DFT results

At the DFT (r2SCAN) level, AlCa₂ in Pnma shows a Ca 3d projected DOS at the Fermi level (states/eV per Ca atom) of 0.48 and an Al 3p projected DOS at the Fermi level (states/eV per Al atom) of 1.10.

At the DFT (r2SCAN) level, Zr4Co3Ir in Pmmm shows a Zr 4d projected DOS at the Fermi level (states/eV per Zr atom) of 0.74, a Co 3d projected DOS at the Fermi level (states/eV per Co atom) of 0.22 and an Ir 5d projected DOS at the Fermi level (states/eV per Ir atom) of 0.27.

At the DFT (r2SCAN) level, CoMoNb₆ in I4/mmm shows a Nb 4d projected DOS at the Fermi level (states/eV per Nb atom) of 0.62, a Mo 4d projected DOS at the Fermi level (states/eV per Mo atom) of 0.50 and a Co 3d projected DOS at the Fermi level (states/eV per Co atom) of 0.37.

At the DFT (r2SCAN) level, Ca3Au3In in C2/m shows a Ca 3d projected DOS at the Fermi level (states/eV per Ca atom) of 0.41, an Au 5d projected DOS at the Fermi level (states/eV per Au atom) of 0.058, an In 5s projected DOS at the Fermi level (states/eV per In atom) of 0.073 and an In 5p projected DOS at the Fermi level (states/eV per In atom) of 0.79.

At the DFT (r2SCAN) level, MnCrMo in Imma shows a Mo 4d projected DOS at the Fermi level (states/eV per Mo atom) of 1.03, a Cr 3d projected DOS at the Fermi level (states/eV per Cr atom) of 1.03 and a Mn 3d projected DOS at the Fermi level (states/eV per Mn atom) of 0.86.

According to DFT (r2SCAN), BiZnMg₃ in P2₁/m has a Zn 3d projected DOS at the Fermi level (states/eV per Zn atom) of 0.005, a Bi 6s projected DOS at the Fermi level (states/eV per Bi atom) of 0.013 and a Bi 6p projected DOS at the Fermi level (states/eV per Bi atom) of 0.22.

According to DFT (r2SCAN), Ti11Pt4Zn9 in Cmmm has a Ti 3d projected DOS at the Fermi level (states/eV per Ti atom) of 0.72, a Pt 5d projected DOS at the Fermi level (states/eV per Pt atom) of 0.19 and a Zn 3d projected DOS at the Fermi level (states/eV per Zn atom) of 0.010.

At the DFT (r2SCAN) level, AlFeMn₂C in P4/mmm shows a Mn 3d projected DOS at the Fermi level (states/eV per Mn atom) of 0.39, a Fe 3d projected DOS at the Fermi level (states/eV per Fe atom) of 0.38, an Al 3p projected DOS at the Fermi level (states/eV per Al atom) of 0.13 and a C 2p projected DOS at the Fermi level (states/eV per C atom) of 0.13.

According to r²SCAN+U, CrSiO₂ in P2/c has a Cr 3d projected DOS at the Fermi level (states/eV per Cr atom) of 0.15, a Si 3p projected DOS at the Fermi level (states/eV per Si atom) of 0.24 and an O 2p projected DOS at the Fermi level (states/eV per O atom) of 0.024.

According to DFT (r2SCAN), Pd₃Mg₂Sc₃ in Immm has a Sc 3d projected DOS at the Fermi level (states/eV per Sc atom) of 0.68 and a Pd 4d projected DOS at the Fermi level (states/eV per Pd atom) of 0.16.

At the DFT (r2SCAN) level, Sn₃CoLa in Cmmm shows a La 5d projected DOS at the Fermi level (states/eV per La atom) of 0.55, a La 4f projected DOS at the Fermi level (states/eV per La atom) of 0.069, a Co 3d projected DOS at the Fermi level (states/eV per Co atom) of 1.13, a Sn 5s projected DOS at the Fermi level (states/eV per Sn atom) of 0.026 and a Sn 5p projected DOS at the Fermi level (states/eV per Sn atom) of 0.19.

At the DFT (r2SCAN) level, Ta6Mo5Au in Immm shows a Ta 5d projected DOS at the Fermi level (states/eV per Ta atom) of 0.36, a Mo 4d projected DOS at the Fermi level (states/eV per Mo atom) of 0.51 and an Au 5d projected DOS at the Fermi level (states/eV per Au atom) of 0.19.

According to DFT (r2SCAN), SnIn₂Zn₂ in P2/m has a Zn 3d projected DOS at the Fermi level (states/eV per Zn atom) of 0.009, an In 5s projected DOS at the Fermi level (states/eV per In atom) of 0.13, an In 5p projected DOS at the Fermi level (states/eV per In atom) of 0.35, a Sn 5s projected DOS at the Fermi level (states/eV per Sn atom) of 0.073 and a Sn 5p projected DOS at the Fermi level (states/eV per Sn atom) of 0.45.

According to r²SCAN+rVV10, ScYSb₂ in R3̄m has an Y 4d projected DOS at the Fermi level (states/eV per Y atom) of 0.16, a Sc 3d projected DOS at the Fermi level (states/eV per Sc atom) of 0.16, a Sb 5s projected DOS at the Fermi level (states/eV per Sb atom) of 0.001 and a Sb 5p projected DOS at the Fermi level (states/eV per Sb atom) of 0.087.

At the DFT (r2SCAN) level, InPd₅Mn₂ in Pbam shows a Mn 3d projected DOS at the Fermi level (states/eV per Mn atom) of 0.12, a Pd 4d projected DOS at the Fermi level (states/eV per Pd atom) of 0.12, an In 5s projected DOS at the Fermi level (states/eV per In atom) of 0.065 and an In 5p projected DOS at the Fermi level (states/eV per In atom) of 0.30.

According to DFT (r2SCAN), Al₅Ag₃Ca in Cmcm has a Ca 3d projected DOS at the Fermi level (states/eV per Ca atom) of 0.27, an Ag 4d projected DOS at the Fermi level (states/eV per Ag atom) of 0.043 and an Al 3p projected DOS at the Fermi level (states/eV per Al atom) of 0.26.